compound; space group; case; functional; enthalpy of formation [eV/atom]; expt.
Pd5Ag2Si3; P4/mmm; -; DFT (r2SCAN); -0.4; -
FeCrTe5; P21/c; -; r²SCAN+rVV10; -0.2; -
vanadia (V2O5); P21/m; no spin; r²SCAN+U+rVV10; -2.2; V2O5 (Pmmn): formation enthalpy = -2.31 eV/atom (298 K)
Y2Te2S; Pnma; -; r²SCAN+rVV10; -1.8; -
dinickel boride (Ni2B); I4/mcm; -; DFT (r2SCAN); -0.3; formation enthalpy = -63.8 kJ/mol (tetragonal, 298 K)
LaFe2Ga6; P4/mmm; -; DFT (r2SCAN); -0.2; -
Mo3TcC2; P21; -; DFT (r2SCAN); -0.1; -
MnAlB; Cmcm; -; DFT (r2SCAN); -0.3; -
Mn2Sc2S5; C2/m; -; r²SCAN+rVV10; -1.7; -
NiAl3Ge; R3m; -; DFT (r2SCAN); -0.2; -
Cu2Ni2O5; C2/m; -; r²SCAN+U; -0.9; -
InSbO3; P41; -; r²SCAN+rVV10; -1.6; -
La2Ni2Se5; Cmc21; -; r²SCAN+rVV10; -1.4; -
Y2RuO5; Pnma; -; DFT (r2SCAN); -2.8; -
Co2PdBi; P3; -; r²SCAN+rVV10; 0.0; -
Mg4SnB2; Cm; -; DFT (r2SCAN); -0.1; -